Calculated properties

When Mn1 Se5 Sn1 Sr2 [Cmc2_1, #36] is calculated with r²SCAN+rVV10, the energy above hull is 43 meV/atom, the cohesive energy is 4.08 eV/atom, the density is 5.17 g/cm³ and the formation energy with spin-orbit coupling is -1.371 eV/atom.

We ran r²SCAN+U on Co1 F6 Na1 Rh1 [P312, #149] and found that its effective density of valence states at 300 K is 1.4e+21 per cm³, its distance to the next valence band of its spin is 0.00 eV and its distance to the valence top of the other spin is 0.03 eV.

We ran r2SCAN on Ir-193 Mossbauer data on Ir1 Mg1 O4 [P2_1/c, #14] and found that its isomer shift against Ir metal (Ir) is 0.61 mm/s.

When Ge1 Rh1 Tc1 Ti1 [F-43m, #216] is calculated with r²SCAN shifted to the HSE06 gap, the direct absorption at 589 nm is 28 per μm and the efficiency of an ideal solar cell 0.5 μm thick by direct absorption is 19.0 %.

When Cu1 Pd3 [I4/mmm, #139] is calculated with r2SCAN, the log moment slope with log volume is 1.53 and the hydrostatic bulk modulus is 178 GPa.

We ran r2SCAN on Zr3Pd12In [P4/mmm] and found that its calculated band gap is 0.00 eV.

When C14H10N8S2 [P-1, #2] is calculated with r²SCAN + SOC, the valence spin splitting is 0.00 meV, the valence spin splitting coefficient α is 0.00 eV Å, the conduction spin splitting is 0.00 meV and the conduction spin splitting coefficient α is 0.00 eV Å.

We ran r2SCAN on Ag3 Ba1 Sn1 [I4mm, #107] and found that its calculated band gap with spin-orbit coupling is 0.00 eV.

When Rb1 Sb1 Zn1 [P-6m2, #187] is calculated with r²SCAN+rVV10 shifted to the HSE06 gap, the refractive index at long wavelengths is 2.94, the electronic permittivity is 8.66, the refractive index at 589 nm is 3.28, the birefringence at long wavelengths is 1.035, the birefringence at 589 nm is 1.252 and the onset of direct absorption at 1 per μm is 1.31 eV.

When B2 Pu1 Ru1 [Pnma, #62] is calculated with r2SCAN, the magnetisation is 1.00 T and the spin polarisation at Fermi level is 65 %.

We ran HSE06 on BiSbBr6 [C2] and found that its calculated least direct gap is 2.97 eV, its calculated band gap with spin-orbit coupling is 2.37 eV and its calculated least direct gap with spin-orbit coupling is 2.37 eV.

We ran r²SCAN+rVV10 on C5H11NNiO7S [P21] and found that its field gradient Vzz (N) is -7.92 ×10²¹ V/m², its field gradient's asymmetry (N) is 0.49, its quadrupole coupling size (N) is 3.91 MHz, its highest NQR line (N) is 3.42 MHz, its field gradient Vzz (Ni) is 1.81 ×10²¹ V/m² and its field gradient's asymmetry (Ni) is 0.75.